First-principles data

| crystal | symmetry | system | functional | remark | result |
|---|---|---|---|---|---|
| magnesium cadmium oxide (MgCd3O4) | #215 | Tm substituting for Cd (Tm_{Cd}) | r2SCAN with HSE06 band edges | 4f levels left out | (0/+1) donor level above the valence band 1.80 eV; (0/+1) donor level below the conduction band 0.03 eV |
| hexagonal digallium trisulfide | - | Zn substituting for Ga (Zn_{Ga}), site 6a at 0.01 0.33 0, in the growth that favours it most | r2SCAN with HSE06 band edges | further charges may be stable | defect formation energy E^f for a mid-gap Fermi level 0.30 eV |